Computed values

aqueous cleavage of the Si-H bond of Si-H at a corner of a ten-atom cage cut from silicon and capped with H, as on a (111) face (a cluster model of silicon) by HF2⁻, 3 additional explicit water molecules, 1 M etchant, associative mechanism / ωB97M-V/C-PCM//B3LYP-D4 (remark: this method missed its lab check) / free energy of the pre-reaction complex with respect to the isolated reactants at 25 °C: 37.2 kJ/mol / ΔG$_{TS1}$ vs. isolated reactants (Si–F bond making plus 2 H transfers, T = 25 °C): 73.8 kJ/mol / G(adduct intermediate) − G(separated reactants) at 25 °C: 62.8 kJ/mol / ΔG(TS2, Si–H cleavage + H transfer) vs. separated reactants at 25 °C: 128.1 kJ/mol / ΔG of the product complex vs. separated reactants (25 °C): 10.8 kJ/mol
aqueous hydrolysis of the silicon–nitrogen bond by H2O in silicon nitride modeled as the Si(NH$_{2}$)$_{2}$(OH)-NH$_{2}$ cluster, in neat water with 3 additional explicit waters, associative route / LC-ωPBE-D3(BJ)/SMD//B3LYP-D4 (remark: this method missed its lab check) / free energy of the pre-reaction complex with respect to the isolated reactants at 25 °C: 8.7 kJ/mol / ΔG$_{TS1}$ vs. isolated reactants (Si–O bond making plus 2 H transfers, T = 25 °C): 52.0 kJ/mol / G(adduct intermediate) − G(separated reactants) at 25 °C: -10.3 kJ/mol / G$_{rel}$(TS2) at 25 °C (Si–N bond rupture, isolated reactants = 0): 0.5 kJ/mol / ΔG of the product complex vs. separated reactants (25 °C): -66.3 kJ/mol